Simulation summary

| Crystal | Symmetry | Case | Theory | Computed smallest direct gap [eV] | measured |
|---|---|---|---|---|---|
| CuAsO4(110) slab | #109 | film 9.0 angstroms in thickness | rSCAN | 0.502 | - |
| KCO2H(100) slab | #63 | film 11.7 angstroms in thickness | HSE06 | 6.281 | - |
| RbCsH2Cl4(100) slab | #97 | film 3.6 angstroms in thickness | LDA | 5.125 | - |
| Zn2Cd3MgS6 | - | film with its surfaces parallel to the (10-10) planes, thickness ≈ 12 Å, indexed as {11-20} in the underlying hexagonal cell | HSEsol | 3.128 | - |
| PdCsCl3(110) slab | #72 | film 8.3 angstroms in thickness | PBEsol | 1.363 | - |
| γ-InSe | R3m | sheet, 3 layers | GW (G0W0 from r2SCAN) | 1.931 | bulk InSe (rhombohedral, R3m): smallest direct gap 1.35 eV |
| TlAg2NaSe2(11-20) slab | #164 | film 6.7 angstroms in thickness | HISS+SOC | 1.710 | - |
| MgBeZnTe3 | P3m1 | (11-20) surface, 4.2 Å film | HSE06 | 3.025 | - |